First-principles data

Calculations on Nb$_{2}$W$_{3}$ (C2/m, No. 12) with SevenNet-0 (machine-learned potential) (remark: without LO-TO splitting) yield a highest-frequency Γ mode without LO–TO splitting of 189 1/cm.
Calculations on YSc$_{4}$N$_{5}$ (C2/m, No. 12) with PET-OMAD-S (machine-learned potential) yield a volume of 11.8 Å^3/atom.
Calculations on a nanosheet of monoclinic ordered HfS<sub>0.5</sub>Se<sub>0.5</sub>Te (Pm) (1 ML) with PBE+D3(BJ) yield an average distance from each atom to its closest neighbor of 2.670 Å, a thickness d from the bottommost to the topmost atom of 3.406 Å, a unit cell dimension a of 3.786 Å and a b of 6.545 Å.
With WC, we obtain for B substituting for N (B$_{\mathrm{N}}$) in Zr$_{2}$AlN MAX phase (site fraction 1/8) a DOS near E$_{F}$ (about ±0.4 eV) of 0.377 states/eV per atom.
With revPBE, we obtain for TaN (P-62m) a DOS near E$_{F}$ (about ±0.2 eV) of 0.097 states/eV per atom.
With DFT-PBE, we obtain for the (100) surface of CoNiGeSi (P2$_{1}$, No. 4) (13.7 Å thick film) a surface energy γ of 0.84 J/m².
Calculations on the (001) surface of MgCuAl2 (Cmcm) (10.6 Å film) with DFT (LDA) yield a DOS near E$_{F}$ (about ±0.2 eV) of 0.466 states/eV per atom.
With DFT-PBEsol, we obtain for NbSiC$_{2}$ (P3m1, No. 156) a unit cell dimension a of 3.196 Å and a c of 10.94 Å.